First-principles data

Calculations on Cu5Ag4 (I4/mmm) with EAM (force field) yield a VRH shear modulus G of 31.15 GPa, a Young's modulus E in the Hill approximation of 85.70 GPa, an elastic stiffness coefficient c11 of 172.7 GPa, an elastic stiffness coefficient c12 of 67.24 GPa, an elastic stiffness coefficient c13 of 103.6 GPa and an elastic stiffness coefficient c33 of 138.1 GPa.
With DFT-LDA, we obtain for a (11-20)-oriented Mg2Cd3SeTe4 surface (R3m) (slab thickness = 6.8 Å) an E_vac − E_VBM of 5.66 eV.
Calculations on a neutral Ir-on-Hf antisite (Ir_Hf) in HfIr3B4 (P6_3/m) (supercell of 32 atoms) with DFT (r2SCAN) yield a DOS near EF (about ±0.4 eV) of 0.242 states/eV per atom.
With DFT (r2SCAN), we obtain for Y3PdCu2 (P4/mmm) a unit-cell edge length a of 3.474 Å and a lattice parameter c of 10.45 Å.